Calculations on a neutral vacancy on the O sublattice (V_O) (site 2 of 4) in MnNa2SiO4 (Pc) (simulation box of 32 atoms) with DFT-r2SCAN yield a calculated largest gap near E_F of 2.448 eV and a calculated E_LUMO − E_HOMO of 2.448 eV.
With DFT-r2SCAN, we obtain for a Te atom occupying a S lattice site (Te_S) in CuKS (Pnma) (1 in every 8 substituted) a calculated largest gap near E_F of 1.933 eV and a calculated E_LUMO − E_HOMO of 1.933 eV.
With DD-r²SCANH, we obtain for a neutral vacancy on the N sublattice (V_N) (site 4 of 5) in Al5GaN5P (Cm) (simulation box of 36 atoms) (remark: doubtful: a hybrid seldom loses a moment, so this one has probably kept a false state from its start) a calculated largest gap near E_F of 0.583 eV, a calculated E_LUMO − E_HOMO of 0.000 eV, a M_tot per cell of 0.000 μ_B and a maximum local spin moment of 0.000 μ_B.
With DFT-HSE06, we obtain for a Ca atom occupying a Tl lattice site (Ca_Tl) (4-fold site) in ZrTl4S4 (C2/m) (1 in every 12 substituted) (remark: doubtful: the k-mesh, or the interpolation on it, may be too coarse) a calculated largest gap near E_F of 1.641 eV, a calculated E_LUMO − E_HOMO of 0.000 eV, a M_tot per cell of 1 μ_B and a maximum local spin moment of 0.116 μ_B.